First-principles data

r²SCAN gives SiGe (F-43m) with Tl on 6.25% of the Si sites (1.5×10²¹ cm⁻³) (ordered alloy, periodic array of neutral dopants, at the undoped r2SCAN lattice, site symmetry -43m) (remark: not checked against measurements) a mean nearest-neighbor distance of Tl of 2.577 Å, a displacement of Tl from the lattice site of 0.00 Å and a mean nearest-neighbor distance of the replaced atom in the undoped host of 2.402 Å.